First-principles data

* W2TaSe4Te2 [P3m1]: DFT-HSE06 theoretical band gap 0.0 eV
* CsKInBi [R3m], at p = 1.5 GPa: BLYP theoretical band gap 0.5 eV
* Co2Ni2Cu3 [Imm2], -1.5% uniaxial strain along [001], other dimensions held: DFT-HSE06 theoretical band gap 0.0 eV
* GeSiC [I41md]: HSE12 theoretical band gap 0.0 eV
* BiSb3S3 [R-3m]: r2SCAN-L theoretical band gap 0.0 eV
* Au6Sn5 [C2/c], +1.5% equibiaxial strain in (001): DFT-r2SCAN theoretical band gap 0.0 eV
* MgSc2SiSe6 [R-3]: DFT-HSE06 theoretical band gap 1.4 eV
* InAl3BP5 [R3m], in the InAl3BAs5 lattice: DFT-r2SCAN theoretical band gap 0.4 eV